SiMe3(NMe2) adsorbed on hydroxylated monoclinic HfO2(001), with 7.6 bridging OH per nm², associative (non-dissociative) adsorption at 0.95 nm⁻² | RPA@PBEsol//r2SCAN+rVV10 (remark: not checked against measurements) | electronic adsorption energy ΔE<sub>ads</sub>, exothermic negative -0.70 eV
c-BN, Cu on B's site, in its lowest form at each charge | DD-r2SCAN (remark: not checked against measurements) | (-1/-2) double acceptor level above the valence band 4.26 eV | pressure derivative of the (-1/-2) level position above the valence-band maximum 5 meV/GPa | pressure dependence of the (-1/-2) level depth below E<sub>C</sub>, d(E<sub>C</sub> − E<sub>T</sub>)/dP -1 meV/GPa
Zn(C<sub>2</sub>H<sub>5</sub>)<sub>2</sub>* dissociation into Zn(C<sub>2</sub>H<sub>5</sub>)* and C<sub>2</sub>H<sub>5</sub>* on Rh(111) | r2SCAN+rVV10//rev-vdW-DF2 (remark: the same calculation in rev-vdW-DF2 missed its lab check; it probably has a faster way to split; no saddle, as the path falls straight to the products; the slab's lower magnetic state isn't used; a reactant or product has no intact minimum) | E<sub>max</sub> of the proposed path vs. gas-phase reactant -1.88 eV
tungsten (W) (space group Im-3m, No. 229), F interstitial at the 1/2⟨111⟩ edge dislocation, 1/2⟨111⟩(110) slip system, dislocation line along ⟨112⟩, one defect every 7.7 Å along the dislocation | PBEsol (remark: the same calculation in r2SCAN missed its lab check) | dislocation binding energy E<sub>b</sub> (E<sub>b</sub> > 0 means attraction) 3.74 eV